r2SCAN predicts that the (0001) facet of Ti<sub>2</sub>Se<sub>3</sub> (No. 148) (terminated by a half layer of Ti, with 3 Se beneath) has an outer atoms move out from slab middle (Ti) of -0.47 Å.
r2SCAN gives the (101) facet of SmRu<sub>2</sub>Ge<sub>2</sub> (No. 139) (terminated by a half layer of Sm, with Ru beneath) an outer atoms move out from slab middle (Sm) of -0.40 Å.
r2SCAN gives the (11-1) facet of MnOF<sub>2</sub> (No. 14) (F-terminated, with F and MnF beneath) an outer atoms move out from slab middle (F) of -0.03 Å.
r2SCAN gives the (11-20) facet of UCuGa (No. 194) (UCuGa-terminated, with UCuGa beneath) an outer atoms move out from slab middle (U) of -0.03 Å, an outer atoms move out from slab middle (Ga) of 0.09 Å and an outer atoms move out from slab middle (Cu) of -0.11 Å.
r2SCAN gives the (20-1) facet of Gd<sub>2</sub>CoGe<sub>2</sub> (No. 12) (Gd-terminated, with GdGe beneath) an outer atoms move out from slab middle (Gd) of -0.11 Å.
r2SCAN gives the (010) facet of Sc<sub>5</sub>As<sub>4</sub>Se (No. 71) (Sc<sub>5</sub>As<sub>4</sub>Se-terminated, with Sc<sub>5</sub>As<sub>4</sub>Se beneath) an outer atoms move out from slab middle (As) of 0.11 Å, an outer atoms move out from slab middle (Sc) of -0.14 Å and an outer atoms move out from slab middle (Se) of 0.14 Å.
r2SCAN predicts that the (001) surface of VCoSi (Pnma) (ending in V over Si) has an outer atoms move out from slab middle (V) of -0.14 Å.
r2SCAN predicts that the (100) facet of Ho<sub>2</sub>Au<sub>2</sub>Sn (No. 136) (terminated by a half layer of Sn, with 2 Au beneath) has an outer atoms move out from slab middle (Sn) of -0.23 Å.
r2SCAN predicts that the (101) surface of LaCu2Ge2 (I4/mmm) (ending in half a plane of La over Cu) has an outer atoms move out from slab middle (La) of -0.28 Å.
r2SCAN predicts that the (101) facet of Y<sub>2</sub>Sc<sub>4</sub>Ge<sub>3</sub>O<sub>2</sub> (No. 139) (ScO-terminated, with Y beneath) has an outer atoms move out from slab middle (O) of -0.05 Å and an outer atoms move out from slab middle (Sc) of -0.07 Å.
r2SCAN predicts that the (100) surface of Ca3Ti2O7 (I4/mmm) (ending in Ca3Ti2O7 over Ca3Ti2O7) has an outer atoms move out from slab middle (Ti) of -0.10 Å.
r2SCAN gives the (10-11) facet of Sc<sub>2</sub>HfN<sub>2</sub> (No. 166) (Sc-terminated, with N and Hf beneath) an outer atoms move out from slab middle (Sc) of -0.10 Å.
r2SCAN gives the (110) facet of Nb<sub>6</sub>MnRh (No. 200) (terminated by a half layer of Nb, with 2 Nb and MnRh beneath) an outer atoms move out from slab middle (Nb) of -0.42 Å.
r2SCAN+rVV10 predicts that the (0001) surface of LiBaSb (P63/mmc) (ending in half a plane of Ba over LiSb) (remark: The ionisation energy lies outside the usual range, so it may be wrong) has an outer atoms move out from slab middle (Ba) of -0.40 Å.
r2SCAN predicts that the (10-14) surface of NaSnS2 (R-3m) (ending in NaSnS2 over NaSnS2) has an outer atoms move out from slab middle (S) of -0.27 Å, an outer atoms move out from slab middle (Na) of -0.05 Å and an outer atoms move out from slab middle (Sn) of 0.18 Å.
r2SCAN predicts that the (1 0 3) Ir2ZnB2 surface (I4/mmm) (top layer B, then Ir) has an outer atoms move out from slab middle (B) of -0.29 Å.